Calculated properties

1. ordered Sn0.2Ge0.8 in C2/m, Al incorporated on the Sn sublattice (Al_Sn), sublattice concentration 1/6: DFT-r2SCAN substitution energy -0.5 eV